Computed values

crystal	space group	functional	calculated direct gap E_g,dir [eV]	experiment
hexagonal rubidium chloride	#194	TPSS	5.107	RbCl (Fm-3m): band gap 8.3 eV